Calculated properties

Within HSE06, Hg(Al) in α-aluminum oxide (energetically preferred configuration in each charge state) (remark: the supercell may bias an open shell's anisotropy; not checked against measurements) is found to have a lowest principal value of the force dipole tensor at defect charge q = 0 (positive when it dilates the crystal) of 16.7 eV, a median of the three elastic dipole tensor eigenvalues for the defect with charge 0 (positive when the crystal tends to expand) of 19.7 eV and an elastic dipole tensor, max. principal value (q = 0, > 0 for expansion) of 25.3 eV.
NHNH* dissociation to 2 NH* on Mo(321) was studied in harmonic transition-state theory on RPBE//rev-vdW-DF2, where its decadic logarithm of the forward rate coefficient in s⁻¹ at 200 °C equals 11.7, its decadic logarithm of the forward rate coefficient in s⁻¹ at 300 °C equals 11.9, its decadic logarithm of the forward rate coefficient in s⁻¹ at 400 °C equals 12.2, its 300 °C reverse rate constant per site at unit coverages, log10(k/s⁻¹) equals -9.6 and its log10 of the reactive sticking coefficient at 300 °C equals 0.0.
Within PBEsol, gadolinium-doped zinc blende GaN, 25 at.% on the cation sublattice (0 GPa, Ga36Gd12N48 quasirandom supercell, single configuration) (remark: not checked against measurements) is found to have a lattice constant a of 4.692 angstrom.
a single gas-phase pair of neutral O and La atoms (lowest state found, head-on (180° c.m. scattering), c.m. energies) was studied in scalar-relativistic LDA (remark: not checked against measurements), where its r_min(E = 1000 eV) equals 0.4741 angstrom.
Within rev-vdW-DF2, the reaction Me-amd* → CH3CNCH3* + CH3N* on Ni/Si-terminated NiSi(111) (Me-amd: N,N'-dimethylacetamidinate) (remark: not checked against measurements) is found to have a reaction energy for separately adsorbed reactants and products of -0.45 eV.
Within rev-vdW-DF2, the band of the symmetric Si-H stretch of SiH3 bonded to Ge (one mode per cell) at the reacting site after the step SiH4(g) → SiH3* + H* (at two bonded surface atoms (bare Ge and bare Ge)) on otherwise H-covered Ge(110) (1.4 nm² cell) (remark: the product may have lower forms) is found to have an average length of the stretching bonds of 1.497 angstrom.
Within r²SCAN+rVV10, a surface Si atom (bonded to 4 O, and to O of the adsorbate; 1.5 Å below the adsorbate-free surface's top heavy atom) beside intact adsorbed MeOH on dehydrated amorphous SiO2 surface exposing strained silicon atoms and bearing 1.4 free OH groups per square nanometer (surface concentration Γ = 0.69 nm⁻²) (remark: one small patch, and a learned potential made the glass; the surface is metastable, as it has a lower form) is found to have a smallest bond length d(Si–O) of 1.68 angstrom, a largest bond length d(Si–O) of 1.74 angstrom and a bond length between surface Si and adsorbate O of 1.84 angstrom.
Within ωB97M-V//ωB97X-D3(BJ), the breakup of the free Sc(OH)2⁻ ion into separated Sc(OH) and OH⁻ fragments (remark: not checked against measurements; spin-contaminated) is found to have a ΔE_diss(0 K) of 3.98 eV.
A vacancy of In in zinc-blende InP in F-43m (charge -2, spin 1/2, about C3v symmetry, nucleus: In with 4 P at 2.51 to 2.59 Å, 4.9 Å from the atom with the most spin, mean of 6 alike) was studied in DD-PBE0 on HSE06 geometries (remark: the isotropic part lacks core polarization), where its isotropic part of the ¹¹⁵In hyperfine interaction equals -8.05 MHz and its ¹¹⁵In anisotropic HF coupling A_aniso (A∥ = A_iso + 2A_aniso) equals 0.18 MHz.
diffusion of the O vacancy in bulk rock-salt MgO (charge +2) was studied in DD-PBE0 (remark: not checked against measurements; no finite-size charge correction), where its activation energy for migration equals 2.22 eV.
Zn(Pb) in PZT 50/50 in R3m (at the 3a Wyckoff position with 9 O nearest neighbours, average distance 2.77 Å) was studied in r²SCAN with HSE06 band edges (remark: may be too deep; the carriers may be the host's own; a charge may not be stable; the host's gap is unsure; the carriers probably lie mostly on the host's atoms), where its trap level Et − Ev (0/2-) equals 3.18 eV and its trap depth Ec − Et (0/2-) equals 0.70 eV.
Within RPBE on rescaled r²SCAN geometries, a freestanding 3.06 nm thick membrane with (110) surface orientation, made of gold in Fm-3m (21-layer slab) is found to have a DOS at EF of 0.315 states/(eV atom).
gaseous ZrHCl3 (name: trichlorohydridozirconium) was studied in CCSD(T)//ωB97X-D3(BJ) (remark: not checked against measurements), where its IP_vert equals 11.40 eV, its adiabatic ionization potential with rearrangement of the cation equals 9.97 eV, its VEA equals 0.94 eV, its adiabatic electron affinity Eea equals 1.44 eV and its VDE (anion) equals 1.91 eV.
Within PBE0-D3(BJ), gaseous Hf(tBu)Cl3 is found to have a dipole moment of 1.79 D, a HOMO eigenvalue of -7.22 eV, a theoretical HOMO–LUMO gap of 5.63 eV, a zero-point energy (ZPE) of 323.1 kJ mol⁻¹, a standard entropy S° at 298 K of 471 J/(mol K) and a harmonic wavenumber of the strongest infrared band of 389 1/cm.
gaseous Se(SH)2 (name: bis(sulfanyl)selenium) was studied in binary-encounter-Bethe (BEB) theory on Hartree-Fock orbitals with an ωB97M-V threshold (remark: not checked against measurements), where its Maxwellian-averaged ionization rate coefficient at an electron temperature of 2 eV equals 5.2e-16 m³/s, its Maxwellian-averaged ionization rate coefficient at an electron temperature of 3 eV equals 3.8e-15 m³/s, its Maxwellian-averaged ionization rate coefficient at an electron temperature of 5 eV equals 2.2e-14 m³/s and its Maxwellian-averaged ionization rate coefficient at an electron temperature of 10 eV equals 1e-13 m³/s.
The reaction OH* + BuSH → SBu* + H2O (BuSH = butanethiol) on Si(100)-(2×1), with one OH and one H on each dimer, and every OH on the same side of the row (1.18 nm² cell, gas at 10 Pa) was studied in transition-state theory on HSE06-D3(BJ)//r²SCAN+rVV10 (remark: not checked against measurements), where its −kB d ln k_des/d(1/T) of the gaseous product at 250 °C equals 0.37 eV and its common logarithm of k_des in s⁻¹ for the volatile product at 250 °C equals 12.4.
Ba(In) in indium gallium zinc oxide in R3m was studied in r²SCAN, where its number of unpaired spins in charge state 0 equals 1 and its number of unpaired spins in charge state -1 equals 0.0.
the process AlF(OH)2(g) + e⁻ → Al(OH)2(g) + F⁺(g) + 2e⁻ was studied in ωB97M-V//ωB97X-D3(BJ) (remark: not checked against measurements), where its thermodynamic threshold (T = 0 K) equals 24.21 eV.
Within optB88-vdW//r²SCAN+rVV10, tricarbonyl(1,3-cyclohexadiene)ruthenium adsorbed on a full inhibitor layer of 3-hexyne (bound by hexyne → C6H9* + ½ H2; 3.2 per nm²) on pristine Ru(0001) (simulation cell cross-section 1.57 nm²) (remark: not checked against measurements) is found to have a non-dissociative adsorption energy (negative if bound) of -0.60 eV.
the reaction Ni(iPr-dad)2(g) + 25/2 AlH(CH3)2(g) → NiAl(s) + 23/2 AlH2(CH3)(g) + 17/2 CH3CCH(g) + 4 HCN(g) + 12 H2(g) (iPr-dad: 1,4-diisopropyl-1,4-diazabutadiene) was studied in RPBE//rev-vdW-DF2 (remark: this method missed its lab check, putting depositions too far uphill), where its electronic contribution to the reaction energy equals 29.37 eV, its reaction free energy at 200 °C with each gas at 1 bar equals 10.47 eV, its reaction free energy at 300 °C with each gas at 1 bar equals 7.36 eV and its reaction free energy at 400 °C with each gas at 1 bar equals 4.27 eV.
Within RPBE-D3//r²SCAN+rVV10, Ti(NMe2)4 adsorbed on a free monolayer of MoS2 (0.72 intact molecules per nm²) (remark: not checked against measurements) is found to have a ΔE_ads (negative means binding) of -0.78 eV.
Within HSE06, Sn on Hf's site in monoclinic HfO2 in P21/c (charge -1, spin 1/2, about C1 symmetry, nucleus: O with 3 Hf at 2.09 to 2.21 Å and 1 Sn at 2.36 Å, 2.36 Å from the atom with the most spin) (remark: this charge is never the stable one) is found to have an isotropic ¹⁷O HFCC of -61.5 MHz, a ¹⁷O dipolar hyperfine coupling T (A∥ = a_iso + 2T) of -6.15 MHz, a CQ(¹⁷O) of -1.34 MHz, a quadrupolar asymmetry parameter ηQ of 0.19, an integrated spin magnetization in the atom's Voronoi volume of 0.056 electrons and a Ns↑ − Ns↓ in the atom's PAW sphere of 0.007 electrons.
Within r²SCAN+rVV10, a 4-atom Bi cluster on Cu(100) (lowest flat-lying form) is found to have a shortest Bi-Bi distance in the cluster of 3.16 angstrom, a shortest distance to a surface Cu atom of 2.61 angstrom, a Σq_Bader over the cluster atoms of 0.36 e, a sum of the Hirshfeld spin moments of the cluster atoms of 0.0 μB and a cluster–support adhesion energy, E_adh (gas-phase cluster fixed in the adsorbed geometry as reference, positive for binding) of 8.31 eV.
Within HSE06, an O vacancy near the interface in Hf0.5Zr0.5O2/SiO2/Si(001) (1.1 Å into the amorphous Hf0.5Zr0.5O2 from interface 2, the first interface of SiO2 with Hf0.5Zr0.5O2, total charge +1, reaction: H in the O vacancy → the vacancy + H on a nearby anion) (remark: one path at one site in one model; not checked against measurements) is found to have an activation energy of the forward reaction of 3.01 eV, an activation energy of the reverse reaction of 0.49 eV and a ΔE_rxn of 2.52 eV.